Computed values

PBEsol gives rutile-structured TiO₂ with Ti-site co-substitution of 1 La and 1 P per 16-f.u. supercell (lowest arrangement found, stress-free, space group P1, the ideal rutile cell's axes a ≤ b) (remark: not checked against measurements; the rutile cell is partly reconstructed; the rutile cell can't hold a distortion that may lower it) a cell parameter a of 4.635 Å, a cell length b of 4.700 Å, a c-axis length of 2.998 Å, a V/f.u. of 32.64 Å³ and a max. cell-angle deviation from 90° of 1.6 degrees.
HSE06 predicts that the La-Zr pair (LaAl–ZrAl) in α-Al₂O₃ (charge -1, spin 1, about C1 symmetry, nucleus: O with 3 Al at 1.82 to 2.02 Å and 1 La at 2.42 Å, 3.35 Å from the atom with the most spin) has a principal component of A(¹⁷O) with the smallest absolute value of -4.36 MHz, a ¹⁷O principal hyperfine coupling constant (middle by magnitude) of -4.65 MHz, a principal component of A(¹⁷O) with the largest absolute value of -9.06 MHz and a core contribution to the ¹⁷O Fermi contact term of 0.94 MHz.